DFT results

[MACE-MPA-0 (machine-learned potential)] ordered Ga0.6Al0.4As0.4Sb0.6 (space group Cm, No. 8): B0 = 53 GPa